Crystal; Symmetry; Case; Method; Remark; Work function [eV]; measured
Pd; Fm-3m; (001) surface, 5.9 Å film; DFT (PBEsol); -; 5.24; Pd (Fm-3m): work function 5.12 eV (given as chemical potential of solid metal)
L10 TiGa; P4/mmm; (101) slab, 9.1 Å thick layer; DFT (PBEsol); -; 4.40; -
LiAg; -; film with its surfaces parallel to the (110) planes, roughly 11 Å in thickness, outermost Li sites occupied by Zn; PW91; -; 4.32; -
TiNiGeSi; Pmn2_1; (100) slab, 5.7 Å thick layer; DFT (PBEsol); -; 4.48; -
Ge2SSe; -; neutral Ge vacancy (V_Ge) (next to 2 S and 1 Se) in a sheet, 32 atoms/cell; DFT (PBEsol); -; 4.84; -
BeOs2Si; -; film with its surfaces parallel to the (110) planes, roughly 8 angstroms thick, using the ordered phase's crystallographic axes, outermost beryllium atoms replaced by germanium; DFT (PBEsol); -; 4.88; -
PtPdSi2; Pmn2_1; (010) slab, 16.6 Å thick layer; DFT (PBEsol); -; 4.93; -
BiTaSe4; -; two-dimensional structure; SCAN; -; 5.48; -
AgCu; C2/m; (001) surface, 4.3 Å film; DFT (PBEsol); doubtful; 4.65; -
HfTiTe4; -; neutral Hf vacancy (V_Hf) in a sheet, 36 atoms/cell; rev-vdW-DF2; -; 5.18; -
IrPtSi2; P2_1/m; (010) slab, 3.5 Å thick layer; DFT (PBEsol); -; 4.73; -
cubic scandium dodecaboride; -; (001) slab, 11.1 Å thick layer; optB88-vdW; -; 5.69; -
ZnCdO2; -; film with its surfaces parallel to the (110) planes, film thickness ~9 Å, {100}-oriented with respect to the parent cubic axes, Mn in place of the outermost Cd; DFT (PBE); -; 4.09; -
B1 titanium(IV) carbide; -; (110) slab, 6.1 Å thick layer; DFT-LDA; -; 3.98; work function 3.7 eV ((110) face)
MoGe2 (molybdenum digermanide); -; film with its surfaces parallel to the (001) planes, roughly 12 Å in thickness, outermost Ge sites occupied by As; PBEsol+SOC; -; 4.78; -
ZrLiSiAs; P4/nmm; (100) surface, 5.4 Å film; DFT-LDA; -; 4.32; -
NiCuAl2; P4/mmm; (110) slab, 4.1 Å thick layer; DFT (PBE); -; 4.74; -
TiNbO4; P-421m; (100) surface, 7.2 Å film; r2SCAN meta-GGA; -; 4.51; -
Ir2AlSi2; P-3m1; (10-10) slab, 7.1 Å thick layer; DFT (PBEsol); -; 4.85; -
TaW; -; (100) film, about 11 Å thick; r2SCAN meta-GGA; -; 4.04; -
AgCuNiSn; F-43m; (110) slab, 6.7 Å thick layer; r2SCAN meta-GGA; -; 4.62; -
Pt3Hg; Pm-3m; (111) slab, 6.9 Å thick layer; r²SCAN+rVV10; -; 5.22; -
MgZr2TiBi2; Immm; (100) surface, 8.3 Å film; DFT (PBEsol); -; 3.90; -
VNiF; R3m; (11-20) slab, 5.2 Å thick layer; DFT (PBE); -; 4.22; -